We ran r2SCAN on the (001) face of Ta2RuPt (No. 12) (14.5 Å thick layer) and found that its mean distance to the nearest neighbour is 2.686 Å, its distance between the film's outermost nuclei is 12.25 Å and its shortest distance between two atoms is 2.661 Å.
We ran r2SCAN0 on Al2NP (No. 1) and found that its computed band gap is 1.79 eV.